DFT results

[PBEsol+D3] CdAuCsSe2 (Cmme, No. 67), -0.75% biaxial strain in the (001) plane: theoretical minimum direct band gap = 1.784 eV
[PBEsol] Pt4Zr3Sb4 (I-42m, No. 121): lowest optical phonon frequency at Γ (imaginary shown as negative) = 90.04 cm-1, average electronic part of the relative permittivity = 17.18, orientation-averaged phonon thermal conductivity at 300 K = 8.570 W/m-K, lattice thermal conductivity perpendicular to the c axis at 300 K = 8.797 W/m-K, lattice thermal conductivity in the c direction at 300 K = 8.115 W/m-K, average lattice thermal conductivity of the isotopically pure crystal at 300 K = 8.651 W/m-K
[optB88-vdW] InSrNaF6 (P312, No. 149), at 5 GPa: theoretical band gap = 5.52 eV
[r²SCAN] InAuNiSn (P3m1), +0.75% biaxial strain in the (11-20) plane: volume = 19.6 A^3/atom
[LDA] PtPdTe2 (Pmmm, No. 47): theoretical band gap = 0.00 eV
[optB88-vdW] ordered Sn0.1Ge0.3Si0.6 (I-4m2, No. 119), -3% uniaxial strain along [110]: volume = 22.6 A^3/atom
[r²SCAN] ordered Sr0.2Ca0.8O (C2/m, No. 12), +0.8% biaxial strain in the (001) plane: volume = 14.6 A^3/atom
[AM05] NbMoSi (P-62m): volume = 15.0 A^3/atom
[HLE17] V2SnPtS8 (P3m1): highest spin moment of any atom = 1.799 μ_B
[PBEsol] HgZnTe2 (I-42d) (remark: doubtful): lattice thermal conductivity in the c direction at 300 K = 2.073 W/m-K
[r²SCAN] Nb2TaSi6 (C222, No. 21): near-Fermi-level density of states (DOS, window half-width ≈ 0.2 eV) = 0.344 states/eV per atom
[HSE12] PtTe (Cmcm, No. 63): near-Fermi-level density of states (DOS, window half-width ≈ 0.4 eV) = 0.410 states/eV per atom, highest phonon frequency at q = 0 for the cell used in the calculation = 161.3 cm-1